First-principles data

amorphous InGaZnO4 (cooled at 270 K/ps), O atom (neighbours Ga at 1.91 Å (which has 4 O), Ga at 1.91 Å (3 O), Zn at 2.06 Å (4 O), In at 2.39 Å (6 O); 3.64 Å from the defect) at an O vacancy holding one H (charge 0; as H on metal; the missing O was bonded to 1 In, 1 Ga and 2 Zn; nearest metals Ga at 1.8 Å, Zn at 2.1 Å, In at 2.4 Å, Zn at 2.6 Å and Ga at 2.6 Å)
functional: LAK on r2SCAN geometries
remark: not checked against measurements; a learned potential made the glass; this form is never the stable one in HSE06
¹⁷O isotropic hyperfine coupling constant: -32.9 MHz
smallest-magnitude ¹⁷O A-tensor principal component: -22.8 MHz
principal value of A(¹⁷O) with the second-largest magnitude: -23.1 MHz
largest-magnitude principal component of the oxygen-17 hyperfine interaction: -52.8 MHz